DFT results

compound	case	functional	remark	segregation energy from a substitutional site in bulk CuAl2 (negative if bound) (most stable site) [eV]
substitutional Sn on the Cu sublattice at the (211) twin boundary in θ-CuAl₂	solute coverage of one atom per 0.74 nm²	DFT-PBEsol	not checked against measurements; a lower, rearranged form isn't counted	-0.38